Computed values

compound & space group & case & functional & result \\
\hline
laitakarite (Bi4Se3) & R-3m & +2% biaxial strain in the (10-10) plane, other dimensions held & CHGNet 0.3.0+D3(BJ) (machine-learned potential) & energy relative to the unstrained cell 6.116 meV/atom; mean in-plane stress, positive in tension 1.497 GPa \\
rhombohedral Ga$_{2}$AlB$_{2}$N$_{5}$ & R3m, #160 & at 9 GPa & r2SCAN & volume 8.7 Å³ per atom \\